{"compound": "initially bare TiN(100) with 2.8 N per 100 Å² replaced by O", "system": "removal of one surface atom as Ti(g), 0.71 nm² cell", "method": "r²SCAN+rVV10", "remark": "not checked against measurements; an upper bound", "removal energy (at the easiest site found, with any ligands taken from the surface) [eV]": 7.24}
{"compound": "cubic Cu", "space_group": "Fm-3m, #225", "system": "Re solute substituting for Cu at the edge dislocation with Burgers vector 1/2⟨110⟩, Burgers vector 1/2⟨110⟩, line along ⟨112⟩, glide plane (111), one defect per 8.7 Å of line", "method": "r²SCAN on PBEsol geometries", "remark": "this method missed its lab check", "binding energy to the dislocation (positive if they attract) [eV]": 0.11}